trigonal HfIr₃B₄ (space group P-3), neutral hafnium vacancy, 48-site supercell / v2-sregTM / density of states within about 0.4 eV of the Fermi level 0.189 states/eV per atom
cubic Ti₆CSb₂ (101) (space group Fm-3m), d_slab = 14.3 Å / HSE06 / density of states within about 0.2 eV of the Fermi level 0.570 states/eV per atom
SrCu4As2 (space group P42/mnm), neutral As interstitial, 28-atom cell / PBEsol / density of states within about 0.4 eV of the Fermi level 0.277 states/eV per atom
tetragonal SrCa₂ZnN (space group P4/mmm) / r²SCAN / lattice constant a 4.873 Å / lattice constant c 5.244 Å
hexagonal Ta₂NbWS₈ (space group P-6m2) / r²SCAN / density of states within about 0.4 eV of the Fermi level 0.486 states/eV per atom
hexagonal MoIr₃ (space group P6₃/mmc), yttrium-for-molybdenum substitution, 1 of 6 replaced / LDA / density of states within about 0.4 eV of the Fermi level 0.561 states/eV per atom
orthorhombic Ta₆W₅Ru (space group Immm), neutral antisite ruthenium on the tungsten sublattice (site 3 of 3), supercell size: 24 atoms, reference: pure elements / HSE06 (remark: doubtful: it includes the strain energy of another functional's geometry) / formation energy -1.4 eV
MoSi2 (space group Pnma), (001) surface, 16.7 Å film / HISS / calculated band gap 0.0 eV
orthorhombic ZrCoZn₄ (space group Pmma) / PBEsol / formation energy -0.2 eV per atom
orthorhombic Ta₅Si₃ (space group Fmmm), gold-for-tantalum substitution (site 1 of 3), 1 of 20 replaced / HSE06 / substitution energy 2.8 eV
MgVO3 (space group Cmcm) / HSE06 (remark: doubtful) / calculated widest gap near the Fermi level 4.025 eV
CaNi4Au8 (space group C2/m) / HSE12s / density of states within about 0.4 eV of the Fermi level 0.383 states/eV per atom